Task: estimate the r2SCAN result for the (0001) surface plane of Ba2Sc2Cu13 intermetallic (P-3m1, no. 164).
Answer: E_vac − E_F 2.1 eV

Q: What does PBE give for the (001) surface plane of TlNi2S2 (thallium nickel sulfide) (I4/mmm, no. 139) (spin polarization neglected)?
A: The E_vac − E_F is 3.1 eV.

Task: estimate the r2SCAN+rVV10 result for the (10-12) surface plane of Zr2PbC (zirconium lead carbide) (P6_3/mmc, no. 194).
Answer: E_vac − E_F 3.4 eV

Q: What does r2SCAN give for the (100) surface plane of delta-NbN?
A: The E_vac − E_F is 3.0 eV.
In the lab, NbN (Fm-3m) shows a work function of 4.72 eV (MOCVD film, few at.% C and O).